Calculated properties

| Compound | Space group | System | Method | Remark | Result |
|---|---|---|---|---|---|
| beta-Si3N4 | P63/m | As on N's site, on the N site with 3 Si neighbours at a mean 1.74 Å, net spin 1 μB at charge -1 and 0 μB at charge -2, in a metastable form at charge -2 | DD-r²SCAN | one charge is never the lowest (negative U); such values missed their lab check | structural relaxation energy of the q = -1 state from the atomic positions of the q = -2 state 1.96 eV; Huang–Rhys factor in charge state -1, starting from the geometry of charge state -2 39; effective phonon frequency ħΩ for charge state -1 in the -1/-2 configuration coordinate diagram 47 meV; structural relaxation energy of the q = -2 state from the atomic positions of the q = -1 state 1.51 eV; Huang–Rhys factor in charge state -2, starting from the geometry of charge state -1 27; effective phonon frequency ħΩ for charge state -2 in the -1/-2 configuration coordinate diagram 52 meV |
| CaF2 | Fm-3m | P on Ca's site | DFT-r2SCAN | this charge state isn't settled | shortest P–F separation, defect charge -1 2.03 angstrom; off-center displacement of P (charge state -1) 1.14 angstrom; shortest P–F separation, defect charge -2 1.80 angstrom; off-center displacement of P (charge state -2) 1.06 angstrom; shortest P–F separation, defect charge -3 2.15 angstrom; off-center displacement of P (charge state -3) 1.29 angstrom |
| a-InGaZnO₄ (cooling rate 270 K/ps) | - | Zn atom (with a share of the trapped electrons; neighbours O at 1.98, 2.05 and 2.23 Å; nearest metal In at 2.66 Å; 1.99 Å from the defect) at an O vacancy holding one H (charge -1; as H on metal; the missing O was bonded to 2 In, 1 Ga and 1 Zn; nearest metals In at 1.9 Å, Ga at 1.9 Å, Zn at 2.0 Å, In at 2.7 Å and Ga at 3.6 Å) | DFT-r2SCAN | not checked against measurements; a learned potential made the glass; it may ionize in a larger cell; metals trap two of the electrons, and in HSE06 such forms are almost never as stable as charge +1; without the cell's charged background, about 0.2 eV higher per unit of positive charge; with the core hole its sign may differ | initial-state ΔBE(Zn 1s) vs. the Zn mean in the defect-free film 0.77 eV; Zn 1s binding energy shift in the initial-state approximation, relative to the same atom without the defect 0.36 eV |
| gaseous Ge2⁻ | - | anion of: digermanium | ωB97M-V//ωB97X-D3(BJ) | - | spin multiplicity of the ground state 2 |
| tetragonal HfO₂ | - | tin on the hafnium site | r²SCAN with HSE06 band edges | such peaks were too low in GaN | photoluminescence peak energy for radiative recombination of a valence-band hole with the defect in charge state -2 2.64 eV |
| amorphous Ga-Zn-O with Ga:Zn = 1:5 | - | Zn atom (bonded to 4 O; 3.38 Å from the defect) at an O vacancy (charge +2; the missing O was bonded to 1 Ga and 2 Zn; nearest metals Zn at 2.0 Å, Ga at 2.0 Å, Zn at 2.5 Å, Zn at 3.2 Å and Ga at 3.2 Å) | LAK on r²SCAN geometries | such values missed their lab check; a learned potential made the glass; the sign means little, as η is near 1 | electric quadrupole interaction constant C_Q(⁶⁷Zn) -39.2 MHz |
| (110) facet of RhAl, Al/Rh-terminated, with adsorbed NO | - | A = 1.01 nm² | rev-vdW-DF2 | - | Φ at 7.9 adsorbates per nm² 5.50 eV; q_Bader per adsorbate (average, 7.9 nm⁻²) -0.88 e; Φ at 11.9 adsorbates per nm² 5.83 eV; q_Bader per adsorbate (average, 11.9 nm⁻²) -0.50 e; Φ at 13.8 adsorbates per nm² 6.39 eV; q_Bader per adsorbate (average, 13.8 nm⁻²) -0.54 e |
| reaction Ti(CH3)CpCl2* + H* → TiCpCl2* + CH4* on Al-terminated γ-TiAl(110) | - | - | rev-vdW-DF2 | this method missed its lab check; the barrier may be far too high, as the path may not begin at the reactant's lowest pose | activation energy Ea (reference: reactants adsorbed separately) 1.48 eV |
| gas-phase dissociation SnMe3I⁺ → SnMe3⁺ + I | - | - | ωB97M-V//ωB97X-D3(BJ) | not checked against measurements | dissociation energy D_0 0.73 eV |
| α-cristobalite SiO2(101) with 4.9 single silanols per nm² | - | reaction Y-O-H* + Hf(NMe2)4 → Y-O-Hf(NMe2)3* + HNMe2 (next cycle's ligand exchange; following O-H* + YCp3 → O-Y(C5H5)2* + CpH and then O-Y(C5H5)2* + H2O → O-Y(C5H5)(OH)* + CpH and then O-Y(C5H5)(OH)* + H2O → O-Y(OH)2* + CpH; the grafted Y is bonded to three O and one OH of the surface), 1.63 nm² cell | r²SCAN+rVV10 | a surface group had already gained or lost an atom, unlike in the equation; other bonds change too; the reference surface relaxed to a lower form; the starting fragment isn't quite the equation's | ΔE_ZPE of the overall reaction, from separated reactants to separated products 0.10 eV |
| hcp-Ru STGB (20-21)[1-210] with Zn solute | - | one impurity atom per 0.72 nm² | DFT-PBEsol | only its sign in r2SCAN was checked against measurements | free-surface minus interface segregation energy per solute atom (Rice-Wang, negative = embrittling), with the most stable site on either fracture surface -0.91 eV |
| near-interface N dangling bond back-bonded to two Ga and one Al for Si₃N₄ on polar Al₀.₂₅Ga₀.₇₅N faces | - | 0.9 Å into the Al0.25Ga0.75N from interface 2, the N face, (000-1), of Al0.25Ga0.75N against Si3N4, total charge 0, reaction: N• + H2 → N-H + H | DFT-r2SCAN | one path at one site in one model; the released atom ends up bonded, not free; not checked against measurements | EIS − E(DB⁰) − E(H₂, gas) 0.11 eV; saddle-point energy relative to the neutral dangling bond and H₂ at infinite separation 0.36 eV; EFS − E(DB⁰) − E(H₂, gas) -0.47 eV; reaction energy from isolated reactants to isolated products -0.14 eV |
| wurtzite GaN | P63mc | Mg on Ga's site next to a vacancy of N, charge +2 | DFT-r2SCAN | - | q_Bader(N) averaged over 3 atoms 2.4 Å from the defect center -1.74 e; q_Bader(Ga) averaged over 2 atoms 2.9 Å from the defect center 1.47 e; Q_Ga (Bader, single atom at r = 3.0 Å from the defect centre) 1.50 e; q_Bader(Ga) averaged over 2 atoms 3.3 Å from the defect center 1.63 e; q_Bader(N) averaged over 3 atoms 3.4 Å from the defect center -1.59 e; q_Bader(Ga) averaged over 2 atoms 3.7 Å from the defect center 1.62 e |
| TiO₂ in its rutile form | - | (111) film clamped to the lattice of SnO2, space group Cc, the ideal rutile cell's axes a ≤ b | DFT-PBEsol | the same calculation in r2SCAN+rVV10 missed its lab check; the cell is polar, so this may be a frozen ferroelectric's response; r2SCAN+rVV10 missed a lab check of how strain shifts anatase's soft mode; undoped rutile TiO2 comes out much too soft | ω_soft (E ∥ a) 96 cm^-1; polar soft-mode frequency ωSM along b 96 cm^-1; frequency of the soft mode polarized along c 98 cm^-1; ratio of the soft-mode dielectric strength to the ionic permittivity along a 0.34; fractional soft-mode contribution to ε_ion along b 0.34; soft-mode fraction of the ionic dielectric tensor component ε_ion,cc 0.42 |
| RuAl | Pm-3m | interstitial Al | RPBE + transition-state theory with r²SCAN vibrations | the same calculation in r2SCAN missed its lab check on diffusion in compounds; its lowest form is Al on Ru's site plus Ru interstitial; a lower path may exist; uses lower magnetic states in which it wasn't relaxed | log10 of the defect diffusion coefficient in cm²/s at 300 °C -5.4 |
| amorphous In-Ga-Zn oxide (In:Ga:Zn = 1:3:2) | - | Ga atom (neighbours O at 1.83, 1.83 and 1.84 Å; H at 1.68 Å; nearest metal Ga at 2.93 Å; 1.68 Å from the defect) at an O vacancy holding one H (charge -1; as H on metal; the missing O was bonded to 1 In and 2 Ga; nearest metals Ga at 1.8 Å, Ga at 2.0 Å, Ga at 2.8 Å, In at 3.0 Å and Zn at 3.3 Å) | HSE06 ΔSCF on r²SCAN geometries | not checked against measurements; a learned potential made the glass; metals trap two of the electrons, and in HSE06 such forms are almost never as stable as charge +1; includes a lasting rearrangement of the glass; without the cell's charged background, about 0.2 eV higher per unit of positive charge | Ga 2p core-level binding energy shift relative to the Ga average in the defect-free film 0.11 eV |
| the transition state of the gas-phase silylation Ru(MeCp)2 + SiH4 → Ru(MeCp)(SiH3) + MeCpH | - | singlet path, step 1 of 2; MeCpH: 1-methylcyclopentadiene | ωB97X-D3(BJ) | - | interatomic distance R(Ru-C) for the bond cleaved during the reaction 2.11 angstrom; MBO of the Ru–C bond that breaks in the reaction 2.67; interatomic distance R(H-Si) for the bond cleaved during the reaction 1.52 angstrom; MBO of the H–Si bond that breaks in the reaction 0.75; Ru–Si distance (bond formed in the reaction) 2.87 angstrom; Mayer bond order (MBO) of the Ru–Si bond created during the reaction 0.25 |
| cleavage of free Al(SiH₃)₂⁺ into Al(SiH₃) and SiH₃ with the charge remaining on Al(SiH₃) | - | - | ωB97M-V//ωB97X-D3(BJ) | not checked against measurements | dissociation energy D_0 2.65 eV |
| SiO₂/Si(001) interface (model 3) | - | Si dangling bond (backed by three Si, a model of the Pb1 centre) near the interface, at a depth of 1.1 Å in the Si from interface 1 | HISS | one site in one model; the same calculation in HSE06 failed its lab check | thermodynamic charge-state transition energy (+1/0) from the top of the silicon valence band 0.22 eV |
| reaction TiCp(NH)Cl3* → TiCp(NH)Cl2* + Cl* on N/Ti-terminated TiN(100) | - | - | harmonic transition-state theory on rev-vdW-DF2 | this method missed its lab check on barriers | log10 of the forward rate constant in s⁻¹ at 200 °C 7.9; log10 of the forward rate constant in s⁻¹ at 300 °C 8.8; log10 of the forward rate constant in s⁻¹ at 400 °C 9.5; base-10 logarithm of the per-site reverse rate constant in s⁻¹ at 300 °C and unit coverages 8.8 |
| aqueous-phase conversion of [Ti(OH)₂(H₂O)₄]⁺ to [Ti(OH)₃(H₂O)₃] with release of H⁺ | - | - | r²SCAN-D4/SMD//B3LYP-D4 with no outer waters and a literature proton hydration energy | the same calculation in ωB97M-V/SMD missed its lab check; the method's mean absolute error on like measurements is 4.0 log units | acidity constant pK_a at 25 °C 8.7 |
| amorphous In-Ga-O with In:Ga = 1:1 | - | Ga atom (neighbours O at 1.83, 1.84 and 1.87 Å; H at 1.98 Å; nearest metal Ga at 2.92 Å; 1.98 Å from the defect) with the most spin in its sphere at an O vacancy holding two H (charge +1; as H2; the missing O was bonded to 3 Ga; nearest metals Ga at 1.8 Å, Ga at 2.2 Å, Ga at 2.3 Å, Ga at 3.3 Å and In at 3.4 Å) | LAK on r²SCAN geometries | a learned potential made the glass; it may ionize in a larger cell; this form is never the stable one in HSE06 | s-projected atomic spin population (PAW sphere) 0.067 electrons; p component of the local spin magnetization in the PAW sphere 0.076 electrons; atomic d spin population ρd within the PAW radius 0.009 electrons |
| bond scission of adsorbed CH₃C(O)CHO that gives CH₃C(O)CO* and H* on copper (111) | - | - | RPBE//rev-vdW-DF2 | the reactant is unbound in this method, so this means little | forward barrier Ea,fwd, referenced to the adsorbed reactant 0.93 eV |
| homogeneous gas-phase protolytic reaction between SnCl₄ and HI producing SnCl₃I and HCl | - | - | r²SCAN-D4//ωB97X-D3(BJ) | the same calculation in ωB97M-V missed its lab check on activation energies | enthalpy barrier at 298 K with respect to the free reactants on the singlet potential energy surface 49.9 kJ/mol |